First-principles data

r2SCAN gives AlZnNi2 (#225) a net magnetic moment μ of 0.00 Bohr magnetons per atom. PBE predicts that Ta4Ni3P (I4/mcm) has a mean atomic volume of 14.6 Å^3/atom. PBE predicts that MnRbTe2 (#119) has a maximum magnetic moment on an individual atom of 3.84 Bohr magnetons, a volume magnetization μ_0M of 0.33 T, a magnitude of the spin polarization at the Fermi level of 100 % and an energy of the lowest non-ferromagnetic order relative to the ferromagnetic state of 42 meV per magnetic atom. PBEsol+DMFT at 600 K with a fixed double counting predicts that Fe4Zr3Ge4 (#71) (double counting: fixed, kelvin: 600) has a magnetic-ion share of the DMFT DOS at the gap edge where that share is smaller (0 if gapless or if a wide band sets the gap) of 0.0 %.